Computed values

HISS gives a Si dangling bond (backed by three O) with added H near the interface of SiO2 on Si(001) (depth in a-SiO2 = 3.1 Å, relative to interface 1) (remark: one site in one model; shallow levels aren't counted; a lower structure may be missing) a defect charge stable across the Si bandgap of 0.00 e.